DFT results

We ran hybrid DFT (HSE06) on Mg on Al's site next to Si on Al's site in wurtzite AlN [P63mc] (charge +1, spin 1/2, about C1 symmetry, nucleus: N with 4 Al at 1.89 to 1.90 Å, 2.91 Å from the atom with the most spin) and found that its principal ¹⁴N hyperfine value (smallest in size) is -0.78 MHz, its principal ¹⁴N hyperfine value (middle in size) is -0.81 MHz, its principal ¹⁴N hyperfine value (largest in size) is 9.02 MHz and its core-polarization part of the isotropic ¹⁴N hyperfine coupling is -3.16 MHz.
We ran hybrid DFT (HSE06) on Mn on Ga's site next to interstitial Be in wurtzite GaN [P63mc] (charge +1, spin 5/2, about Cs symmetry, nucleus: N with 1 Be at 1.66 Å, 3 Ga at 1.98 to 2.06 Å and 1 Mn at 2.18 Å, 2.18 Å from the atom with the most spin, mean of 2 alike) and found that its principal ¹⁴N hyperfine value (smallest in size) is 2.31 MHz, its principal ¹⁴N hyperfine value (middle in size) is 2.50 MHz, its principal ¹⁴N hyperfine value (largest in size) is 3.74 MHz and its core-polarization part of the isotropic ¹⁴N hyperfine coupling is -0.38 MHz.